Computed values

formula  symmetry  system  theory  remark  result
TiNi6Ga  P4/mmm  +1.8% shear strain between [100] and [001]  DFT (LDA)  -  average DOS within approximately ±0.2 eV of the Fermi level 0.792 states/eV per atom
Cd4Ba3Ge2  C2/m  keeping the Ba3Zn4Ge2 lattice  MVS  -  average DOS within approximately ±0.2 eV of the Fermi level 0.570 states/eV per atom
Al4AgPt2Cu  Pmmm  -  DFT (r2SCAN)  -  average DOS within approximately ±0.2 eV of the Fermi level 0.238 states/eV per atom
Pb2La4O  I4/mmm  ε = -3.6% along [100], all other strain components zero  DFT-PBEsol  -  average DOS within approximately ±0.2 eV of the Fermi level 1.172 states/eV per atom; strain energy 15.27 meV atom⁻¹; uniaxial stress σ (positive in tension) -4.729 GPa
Pt3TcO6  Cmmm  -3% biaxial strain parallel to (010)  AM05  doubtful: the result may owe much to the strain of another method's geometry  average DOS within approximately ±0.2 eV of the Fermi level 0.481 states/eV per atom
TiSe2  R-3m  biaxially strained by +2.4% in the (0001) plane, cell otherwise fixed  SOGGA  doubtful: the average over energy may be far from the value at the Fermi level itself, and can even change the other way  average DOS within approximately ±0.2 eV of the Fermi level 0.307 states/eV per atom
SnAgCa4N2  Amm2  uniaxial strain ∥ [001]: -1.2%  DFT-PBEsol  -  average DOS within approximately ±0.2 eV of the Fermi level 0.291 states/eV per atom; strain energy 0.670 meV atom⁻¹; uniaxial stress σ (positive in tension) -0.843 GPa
W2B  I4/mcm  at 6 GPa  DFT (r2SCAN)  -  average DOS within approximately ±0.2 eV of the Fermi level 0.528 states/eV per atom
Ga4Cd3NiCa2  P-4m2  keeping the Ca2NiAu3Ga4 lattice  DFT-PBEsol  doubtful  average DOS within approximately ±0.2 eV of the Fermi level 0.493 states/eV per atom
CsCl-type RuNb  -  -  DFT-PBEsol  -  average DOS within approximately ±0.2 eV of the Fermi level 1.595 states/eV per atom; mean Fermi velocity ⟨vF⟩ 3.281 10⁵ m/s
Zn3FeS4  I-42m  -  BLYP  -  average DOS within approximately ±0.2 eV of the Fermi level 0.527 states/eV per atom; spin polarisation in the vicinity of the Fermi level -99.92 %; highest spin magnetic moment among all atomic sites 3.188 μB
NiAs-type TiSe  P6_3/mmc  -  hybrid DFT (HSE06)  -  average DOS within approximately ±0.2 eV of the Fermi level 0.355 states/eV per atom; mean Fermi velocity ⟨vF⟩ 2.999 10⁵ m/s